Computed values

r2SCAN+rVV10 predicts that TaV3Te8 (space group R-3m) has a states at Fermi level with spin-orbit coupling of 0.47 per eV per atom. DFT-r2SCAN predicts that LiRuIrSi (space group F-43m) has a states at Fermi level with spin-orbit coupling of 0.68 per eV per atom and a cohesive energy with spin-orbit coupling of 5.22 eV/atom. DFT-r2SCAN predicts that W8Ru (space group I4/mmm) has a states at Fermi level with spin-orbit coupling of 0.67 per eV per atom and a cohesive energy with spin-orbit coupling of 7.34 eV/atom. DFT-r2SCAN predicts that Hf2WAu (space group P4/mmm) has a states at Fermi level with spin-orbit coupling of 0.76 per eV per atom.